Calculated properties

Crystal  System  Theory  Remark  E_act vs. separately adsorbed reactants [eV]
the reaction HCOOH* + O* → HCOO* + OH* on Ru(10-15)  -  r2SCAN+rVV10//rev-vdW-DF2  the same calculation in rev-vdW-DF2 missed its lab check; the barrier may be too low, as DFT didn't follow the whole path  0.47
acac(ads) + CH₃OH(ads) → Hacac(ads) + CH₃O(ads) on Rh(111)  Hacac: acetylacetone (enol), acac: acetylacetonate  RPBE//rev-vdW-DF2  a lower minimum lies just before the saddle  0.47
surface reaction NH₃(ads) + F(ads) → NH₂(ads) + HF(ads) on Ir(111)  -  RPBE//rev-vdW-DF2  a lower minimum lies just before the saddle  0.76
reaction TaNI* + H* → TaN* + HI* on N-terminated ε-TaN(10-11)  -  RPBE//rev-vdW-DF2  only an estimate, as no saddle converged  2.94